First-principles data

Task: estimate the DFT-LDA result for PdPt5Ge3 (space group Amm2).
Answer: density of states N(E) averaged over approximately E_F ± 0.4 eV 0.228 states/eV per atom

Task: estimate the WC result for SnPb (space group P4/mmm).
Answer: density of states N(E) averaged over approximately E_F ± 0.4 eV 0.480 states/eV per atom

Q: What does vdW-DF3-opt1 give for TaPd3 (space group Fmmm)?
A: The density of states N(E) averaged over approximately E_F ± 0.4 eV is 0.401 states/eV per atom.

Q: What does DFT-LDA give for HfSi2GeSe8 (space group Cmm2)?
A: The density of states N(E) averaged over approximately E_F ± 0.4 eV is 0.443 states/eV per atom.

Task: estimate the DFT (PBEsol) result for La2Zn3Cd (space group P-6m2).
Answer: density of states N(E) averaged over approximately E_F ± 0.4 eV 0.798 states/eV per atom, isotropic shear modulus μ (Hill approximation) 25.78 GPa, Hill-averaged Young's modulus 66.82 GPa, ω_max(Γ) of the simulation cell 168.7 cm⁻¹, ν_H 0.296 and aggregate compressional wave velocity V_P 3.514 km/s

Task: estimate the DFT (PBEsol) result for Ba2Br5 (space group Ibam) (-1.5% (001) biaxial strain) (remark: doubtful).
Answer: density of states N(E) averaged over approximately E_F ± 0.4 eV 0.214 states/eV per atom

Task: estimate the SOGGA result for SrLaZn2Si2 (space group C2/m).
Answer: density of states N(E) averaged over approximately E_F ± 0.4 eV 0.406 states/eV per atom

Q: What does revTPSS give for BaCaMg6La4 (space group I4/mmm)?
A: The density of states N(E) averaged over approximately E_F ± 0.4 eV is 1.003 states/eV per atom.

Q: What does r2SCAN meta-GGA give for HfTaMn2 (space group P4/mmm)?
A: The density of states N(E) averaged over approximately E_F ± 0.4 eV is 0.734 states/eV per atom, the electron spin polarization in an energy window around E_F is -51.94 % and the max. atomic spin moment m_s is 0.545 μ_B.

Q: What does DFT (PBEsol) give for Zr3NbV4Ge4 (space group I4mm)?
A: The density of states N(E) averaged over approximately E_F ± 0.4 eV is 0.510 states/eV per atom, the isotropic shear modulus μ (Hill approximation) is 74.98 GPa, the Hill-averaged Young's modulus is 196.1 GPa, the elastic stiffness coefficient c11 is 365.7 GPa, the elastic stiffness coefficient c12 is 39.41 GPa and the elastic stiffness coefficient c13 is 96.31 GPa.

Q: What does HSE06 hybrid DFT give for Ni4Al3In5 (space group P-43m) (remark: doubtful)?
A: The density of states N(E) averaged over approximately E_F ± 0.4 eV is 0.321 states/eV per atom.

Q: What does HSEsol give for Ni3Cu2Ga (space group P2/m)?
A: The density of states N(E) averaged over approximately E_F ± 0.4 eV is 0.276 states/eV per atom.